HSE06 on r2SCAN geometries predicts that a Zn atom (bonded to 4 O at 1.88 to 2.24 Å) in amorphous oxide with a metal composition of In:Ga:Zn = 2:1:1 (quenched sample no. 6, free of defects) (remark: such values missed their lab check; a learned potential made the glass) has a quadrupole coupling C_Q of ⁶⁷Zn of 36.5 MHz.
transition-state theory on r2SCAN+rVV10 gives HfCl4 adsorbed on a full inhibitor layer of acetylacetone (enol) (bound by Hacac + OH* → C5H7O2* + H2O; 2.0 per nm²) on amorphous TiO2 with 4.1 OH per nm² (1.46 nm² cell) (remark: not checked against measurements; one patch of a glass that a learned potential made; with estimated vibrations) a Arrhenius activation energy of molecular desorption (250 °C) of 1.89 eV, a log10 of the prefactor of molecular desorption in s⁻¹ (250 °C) of 18.4, a log10 of the rate constant of molecular desorption in s⁻¹ (150 °C) of -4.1, a log10 of the rate constant of molecular desorption in s⁻¹ (250 °C) of 0.2 and a log10 of the rate constant of molecular desorption in s⁻¹ (350 °C) of 3.1.
r2SCAN+rVV10 gives the reaction Ta-O + HF → Ta-F + H-O of one molecule with one Ta-O bond in amorphous Ta2O5 (at one 2.06 Å bond picked for a low transition state, with the attacked Ta bonded to 5 O, and the leaving O to 2 Ta at an angle of 139° to the bond) (remark: not checked against measurements; a learned potential made the glass; other bonds change too; the search is unsure in glasses with a metal) an energy of the molecule beside the bond before it reacts (relative to the free gas and the empty glass) of -0.44 eV.
transition-state theory on r2SCAN+rVV10 predicts that the reaction Ru(EtCp)2 → C14H17Ru* + H* (by C-H scission; Ru(EtCp)2 = bis(ethylcyclopentadienyl)ruthenium) at a full inhibitor layer of butanal (bound by butanal → C4H7O* + ½ H2; 6.1 per nm²), less one molecule per cell, on Co(0001) (clean surface) (10 Pa gas pressure, 1.47 nm² cell) (remark: not checked against measurements; the reference layer relaxed to a lower form; with estimated vibrations) has a Arrhenius activation energy of the reaction from the adsorbed state (250 °C) of 1.22 eV, a log10 of the prefactor of the reaction from the adsorbed state in s⁻¹ (250 °C) of 13.1, a log10 of the rate constant of the reaction from the adsorbed state in s⁻¹ (250 °C) of 1.3, a log10 of the reverse rate constant in s⁻¹ (250 °C) of 9.2 and a log10 of the reaction probability per collision (250 °C) of -13.8.
scalar-relativistic r2SCAN predicts that a single gas-phase pair of neutral Ge and Br atoms (projectile: Br, target: Ge at rest, energy: lab frame, scattering: classical, potential: repulsive part, state: lowest found) (remark: not checked against measurements) has a nuclear stopping cross section (at 210 eV) of 427 eV Å², a nuclear stopping cross section (at 630 eV) of 785 eV Å², a nuclear stopping cross section (at 2100 eV) of 1460 eV Å² and a nuclear stopping cross section (at 6300 eV) of 2270 eV Å².
r2SCAN on r2SCAN+rVV10 geometries gives a C atom (bonded to 3 H and C; one of 3 alike) of intact adsorbed tBuNH2 on amorphous Al2O3 with 7.2 OH per nm² (coverage 0.90 per nm²) (remark: one small patch, and a learned potential made the glass; the surface is metastable, as it has a lower form) a Bader charge of C (ground state) of -0.03 e, a Bader charge of C (with the core hole, counting its charge) of -1.12 e, an adsorbate's gain of Bader electrons with the core hole (which overstates the charge transfer) of 0.08 and a range of the initial-state C 1s shifts over the like atoms (highest less lowest) of 0.25 eV.
HSE06-D3(BJ)//r2SCAN+rVV10 gives the etch step (*Ge)2(*GeF)GeF + HF(g) → (*Ge)(*GeF)GeF2 + *GeH (HF breaking the Ge-Ge back bond) on fluorine-passivated Ge(100)-2×1 surface with one fluorine atom on each dimer atom (periodic slab with a lateral area of 1.28 nm²) (remark: not checked against measurements) an adsorption energy before reaction (negative if bound) of -0.47 eV and a reaction energy (from the separated reactants to the product) of 0.37 eV.
DFT-r2SCAN gives self-trapped holes (a peroxide at charge +2) in amorphous In-Ga-Zn oxide (In:Ga:Zn = 3:1:2) (on atoms within a few Å of an O site at the top of the valence band, originally bonded to Zn at 1.93 Å, Zn at 1.95 Å, Zn at 2.12 Å, In at 2.22 Å) (remark: a learned potential made the glass; not checked against measurements, and a related check on crystals missed; a single hole may be bound too weakly; one site in one model; the holes would rather be in the valence band) an effective correlation energy U of 0.24 eV.
RPBE predicts that a single Mo adatom on Al-substituted Ta(110) (Al in 1/4 of the top layer) (remark: not checked against measurements; the added element's arrangement is assumed) has a hopping diffusion barrier in the easiest direction of 1.266 eV and a barrier for exchange with a surface atom of 1.429 eV.
PBEsol ΔSCF on r2SCAN+rVV10 geometries predicts that an N atom (in C6H18N3Sn; bonded to 2 C and Sn) of reacted Sn(NMe2)4 (split into C6H18N3Sn (on Rh) and C2H6N (on Rh)) on bare Rh(111) slab (coverage 1.01 × 10¹⁴ cm⁻²) (remark: not checked against measurements; other products may be lower; the hole is probably overscreened in this small cell; a charge-transfer final state, so the main line may lie higher) has a core-level N 1s binding-energy shift (relative to N bonded to 2 C and Sn in gaseous Sn(NMe2)4, after adding the adsorbate-free surface's work function) of -0.17 eV.
RPBE//rev-vdW-DF2 gives Ta(NH)Cl4* → TaNCl4* + H* on the N-terminated ε-TaN(10-11) surface (remark: this method puts whole depositions too far uphill; a bond is so stretched that an adsorbate may be little more than its pieces) a reaction energy (each species adsorbed separately) of 0.01 eV.
r2SCAN+rVV10 predicts that (1,3-cyclohexadiene)(p-cymene)ruthenium adsorbed on a full inhibitor layer of bis(dimethylamino)dimethylsilane (bound by SiMe2(NMe2)2 → SiC6H17N2* + ½ H2; 1.9 per nm²), less one molecule per cell, on Ru(0001) (clean surface) (lateral cell area: 1.57 nm²) (remark: not checked against measurements; it binds more strongly between the inhibitors) has a molecular adsorption energy (negative if bound) of -1.44 eV.